We ran CCSD(T)//ωB97X-D3(BJ) on the gas-phase dissociation AuCl(N2) → Au(N2) + Cl (remark: not checked against measurements; a ligand is only loosely held, with no true bond) and found that its dissociation energy at 0 K is 4.04 eV. When an O atom (bonded to 1 In and 2 Ga; 3.70 Å from the defect) at interstitial H (charge +1; as a hydroxyl; nearest metals Zn at 2.3 Å, Zn at 2.3 Å, In at 2.6 Å, Ga at 2.8 Å and In at 3.0 Å) in amorphous In-Ga-Zn oxide (In:Ga:Zn = 2:1:1) is calculated with LAK on r²SCAN geometries (remark: such values missed their lab check; a learned potential made the glass), the ¹⁷O QCC (C_Q) is 5.35 MHz. When the etch step SF4(g) → F (on 1 Mg) + SF3 (on 2 Mg and 1 O) (SF4 breaking its S-F bond) on bare MgO(100) slab (in-plane cell area of 1.41 nm²) is calculated with r²SCAN+rVV10 (remark: not checked against measurements; a barrierless path may exist; the path starts from an adduct; the saddle covers only a later part of the step), the activation energy from the adsorbed state is 0.60 eV and the barrier height relative to the separated reactants is -0.88 eV. We ran DFT-HSE06 on Ta_Zn in zincblende zinc selenide [F-43m, No. 216] (remark: a further charge may be stable) and found that its highest stable charge q is 3 e and its lowest stable charge state q is 0.00 e. We ran HSE06//r²SCAN+rVV10 on the removal of one surface atom as SiBr4(g) on Si(110), H-capped at every top Si atom, with Br in place of 7.2 H per nm² (cell area 1.25 nm²) (remark: not checked against measurements; a rebuilt layer, which a real surface needn't reach; an upper bound) and found that its lowest removal energy found among the sites, with any ligands supplied by the surface is 4.47 eV. When a Ga atom (neighbours O at 1.84, 1.85 and 1.87 Å; H at 1.65 Å; nearest metal Zn at 3.17 Å; 1.65 Å from the defect) at an O vacancy holding two H (charge +2; as one H on metal and a hydroxyl; the missing O was bonded to 1 In, 1 Ga and 2 Zn; nearest metals Ga at 1.8 Å, In at 2.1 Å, Zn at 2.4 Å, Zn at 2.5 Å and In at 3.5 Å) in amorphous InGaZnO4 (cooled at 270 K/ps) is calculated with HSE06 ΔSCF on r²SCAN geometries (remark: not checked against measurements; a learned potential made the glass; without the cell's charged background, about 0.2 eV higher per unit of positive charge), the Ga 2p XPS binding energy shift vs. the mean over Ga atoms in the defect-free film is 0.63 eV. We ran rev-vdW-DF2 on a layer of adsorbed CH3C on aluminum-terminated Al3Ta (110) (A = 1.4 nm²) (remark: the surface itself rearranges; at best metastable in rev-vdW-DF2) and found that its work function at a coverage of 10.0 per nm² is 3.48 eV. We ran ωB97M-V with measured sublimation enthalpies on rhodium deposition via RhH(PF3)4(g) + 9/2 O3(g) → Rh(s) + 4 POF3(g) + 9/2 O2(g) + 1/2 H2O(g) (remark: this method missed its lab check) and found that its ΔH_298K for the reaction is -19.83 eV. We ran DFT-HSE06 on oxygen vacancy in amorphous In–Ga–Zn–O (In:Ga:Zn = 4:1:1) (174-atom supercell, sample 1, EF at the CBM, referenced to ½O2) (remark: a learned potential made the glass; not checked against measurements) and found that its E_f at the most stable site (q = 0) is 2.42 eV. When the elementary step *AlH3F + *WOF3 → *WHOF3 + *AlH2F on the W(110) surface is calculated with RPBE//rev-vdW-DF2 (remark: this method puts whole depositions too far uphill), the ΔE of reaction with adsorbates at infinite separation is 0.78 eV. We ran HSE06 on r²SCAN geometries on an In atom (bonded to 5 O at 2.05 to 2.51 Å) in a-InGaZnO (In:Ga:Zn = 1:1:2) (pristine, quenched model 1) (remark: such values missed their lab check, which had only other elements; a learned potential made the glass) and found that its ¹¹⁵In NQCC (C_Q) is -348 MHz. We ran DLPNO-CCSD(T)/CBS//B3LYP-D4 plus ωB97M-V/SMD solvation on the conversion of CH3C(O)OOH and SiH(OH)(CH3)(SiH3) to CH3COOH and Si(OH)2(CH3)(SiH3) in an aqueous medium (pure water as a continuum only, non-dissociated solutes at 1 mol/L) (remark: checked against only a few measurements) and found that its ΔG of reaction (25 °C) is -453.0 kJ/mol. When rock-salt MgO with 2 Be for Mg in 16 formula units (lowest arrangement found, stress-free, space group Cc, pseudocubic axes a ≤ b ≤ c, single domain at 0 K and fixed strain) is calculated with DFT (LDA) (remark: the same calculation in r2SCAN+rVV10 missed its lab check; r2SCAN+rVV10 misses the rise in permittivity seen in real (Be,Mg)O films), the orientationally averaged static dielectric constant is 9.75, the static dielectric tensor component εaa is 9.86, the b-axis static k value is 9.91 and the static relative permittivity along the c axis is 9.47. When a surface Ga atom (bonded to 3 N, and to S of the adsorbate; 0.1 Å above the adsorbate-free surface's top heavy atom) beside reacted H2S (split into SH (on Ga) and H (on N)) on clean (10-10) surface of GaN (areal coverage of 1.01 per square nanometer) is calculated with HSE06 ΔSCF on r²SCAN+rVV10 geometries (remark: its lab check passed, but had no case like this; other products may be lower), the Ga 2p3/2 BE shift from the substrate signal is 0.44 eV. When the gas-phase dissociative electron attachment e⁻ + SbEtCl2 → SbCl2 + C2H5⁻ is calculated with r²SCAN-D4//ωB97X-D3(BJ) (remark: not checked against measurements), the 0 K thermochemical threshold energy is 2.60 eV. When the etch step *MoBr2 + *Br → MoBr3(g) (the Mo is an adatom, and takes Br from the terrace) on Mo(110) with a terrace Br density of 3.6 per nm² (cell area 1.12 nm²) is calculated with RPBE//r²SCAN+rVV10 (remark: not checked against measurements; other bonds change too), the reaction energy with the products still adsorbed is 0.61 eV. When Pt4La3 [R-3, No. 148] (cell and coordinates from the r²SCAN meta-GGA) is calculated with r²SCAN + spin-orbit coupling + Boltzmann transport with a constant relaxation time (remark: the same calculation in r2SCAN missed its lab check on Hall coefficients for a constant mean free path; the mean Hall coefficient's sign depends on the scattering that is assumed), the ordinary Hall coefficient for B ∥ a and ωcτ ≪ 1 at 295 K (RH < 0 for electrons) is -2.11 ×10⁻¹⁰ m³/C, the low-field ordinary RH (295 K, H ∥ c) is 8.07 ×10⁻¹⁰ m³/C and the directional mean of the ordinary Hall coefficient for ωcτ ≪ 1 at 295 K (RH < 0 for electrons) is 1.28 ×10⁻¹⁰ m³/C. When the cell's unreacted O-H bonds (13, held in place) around the step O-H* + MoOCl4 → O-MoOCl3* + HCl on α-Al2O3(0001) (hydroxylated, bridging OH: 15.3 nm⁻²) (simulation cell of 1.4 nm²) is calculated with PBEsol Born charges (remark: not checked against measurements; the product may have lower forms; rough, from few k-points), the total IR intensity of their stretching modes after the reaction step (electric field normal to the surface) is 94 km/mol. We ran r²SCAN+rVV10//rev-vdW-DF2 on the elementary step SiF3N(CH3)2* → SiF2N(CH3)2* + F* on Si-terminated MoSi2(10-11) (hexagonal phase) (remark: the same calculation in rev-vdW-DF2 missed its lab check) and found that its Ea from the adsorbed reactant is 0.99 eV and its saddle-point energy with respect to the gaseous reactant is 0.44 eV. We ran r²SCAN (VASP) on As on P's site at the intrinsic stacking fault on (111) in indium phosphide [F-43m, No. 216] (net charge 0 e) and found that its Bader charge on As at the site closest to the fault plane is -0.8 e, its minimum As–In separation for the site nearest the fault plane is 2.631 angstrom, its off-site shift Δr(As) at the site closest to the fault is 0.01 angstrom, its Bader charge of As far from the fault is -0.7 e, its smallest arsenic–indium separation well away from the fault is 2.630 angstrom and its off-center displacement of As far from the fault is 0.01 angstrom. When a free-standing (-101) film of 8 cation layers cut from monoclinic (P21/c) ZrO2 (with 1 × (O replaced by NH) on each face per 35 Å² cell) is calculated with r²SCAN+rVV10 (remark: not checked against measurements), the (d_1,2 − d_bulk)/d_bulk for cation planes numbered from the surface (mean over both sides of the slab) is -9.0 %, the (d_2,3 − d_bulk)/d_bulk for cation planes numbered from the surface (mean over both sides of the slab) is -0.4 %, the (d_3,4 − d_bulk)/d_bulk for cation planes numbered from the surface (mean over both sides of the slab) is 0.6 % and the (d_4,5 − d_bulk)/d_bulk for cation planes numbered from the surface (mean over both sides of the slab) is -1.1 %. We ran ωB97M-V/SMD//B3LYP-D4 on TS2 of aqueous Si-N scission by OH⁻ (silicon nitride modeled as the cluster Si(OH)3-NHSiH3) (3 further explicit waters, etchant at 1 mol/L, associative path; at this point: H transfer) and found that its Si–N(leaving group) Wiberg bond index is 0.49, its intrinsic atomic orbital (IAO) charge on the Si center is 1.83 e and its IAO charge on the leaving N is -1.05 e. When an H on metal at an O vacancy holding two H (charge 0) in a-InGaZnO (In:Ga:Zn = 1:3:2) is calculated with DFT-r2SCAN (remark: such values missed their lab check, which had only other elements; a learned potential made the glass; some sites aren't minima in HSE06; some sites include a lasting rearrangement of the glass), the site-averaged ²H NMR quadrupolar coupling magnitude C_Q (12 sites) is 0.075 MHz, the ²H nuclear quadrupole coupling constant C_Q (absolute value, minimum over 12 sites) is 0.039 MHz, the maximum magnitude of the ²H quadrupolar coupling constant C_Q over 12 sites is 0.098 MHz and the standard deviation (1σ) of the magnitude of the ²H quadrupolar coupling constant C_Q over 12 sites is 0.017 MHz. When an Rh atom dissolved interstitially in amorphous HfO2 (q = -1, average of the lowest-energy sites of the cells) is calculated with DFT-r2SCAN (remark: a learned potential made the glass), the electrons lost by Rh according to Bader charge analysis is -0.34 e and the total magnetization is 0 Bohr magnetons.